First-principles data

According to revTPSS, Cd4Mg2S3Se3 (P3m1) has a mean electron mass of 0.15 electron masses. At the PET-OMat-S (machine-learned potential) level, the Ag-Ni-Sn compound Ag2NiSn (Pmmn, #59) shows a volume of 17.0 Å³ per atom. According to r2SCAN+D3(BJ), Al1 B5 N6 (P-6m2, #187) has a volume of 10.1 Å³ per atom. According to revPBE, PdPtS2 (P-3m1) has a volume of 17.2 Å³ per atom. According to DFT-PBE, Cd2 S1 Se1 (C2/m, #12) (+1.5% biaxial strain parallel to (100)) has a longest distance from Cd to its first shell of neighbours of 3.093 Å. At the AM05 level, the sodium lanthanum zirconium oxide NaLaZr2O6 (Fm-3m, #225) shows a volume of 13.9 Å³ per atom. According to DFT-PBE, the sodium strontium tin oxide Na2SrSnO4 (P-6m2, #187) (ε_[0001] = +1.6%, uniaxial) (remark: doubtful) has a hole mass (harmonic mean over directions) of 2.861 m_e. According to LAK, Al3 As2 Sb1 (C222, #21) has an energy of formation of -0.44 eV per atom.